DFT results

Q: What does PBEsol ΔSCF on HSE06 geometries give for an In atom (bonded to 4 O at 2.12 to 2.16 Å and 1 S at 2.48 Å; bonded to the added S; 0.8 Å into the amorphous InGaZnO4 from the interface) at an O vacancy with added S (charge 0; 1.5 Å into the amorphous InGaZnO4 from the interface) in a stack of a-SiO₂/a-InGaZnO₄ stack (remark: atoms' shifts narrowly missed their lab check; one small model of the interface)?
A: The ΔEB(In 3d) relative to the same atom in the defect-free system is 0.08 eV, the initial-state contribution to the In 3d core-level shift relative to the same atom without the defect is 0.23 eV and the screening part of the defect-induced In 3d core-level shift (same atom, with vs. without the defect) is -0.15 eV.